Computed values

We ran PBE0@PBE on Ag2YInSe4 [I-4] and found that its calculated lowest direct bandgap is 2.724 eV.